DFT results

Within r2SCAN+rVV10, a free-standing (112) film of 8 cation layers cut from tetragonal (P42/nmc) Hf0.5Zr0.5O2 (indexed on a 3.6 × 3.6 × 5.2 Å cell, Hf and Zr in alternate planes, with 1 HF taken up on each face per 37 Å² cell) (remark: not checked against measurements; it may have no barrier to the lower form; only metastable) is found to have a surface stress component parallel to the 5.06 Å lattice vector (positive = tensile) of -1.83 N/m, a surface stress in the in-plane direction orthogonal to the 5.06 Å edge of the surface cell (positive values tensile) of 2.68 N/m and an absolute off-diagonal component of the surface stress tensor, with one axis along the 5.06 Å cell edge of 0.68 N/m.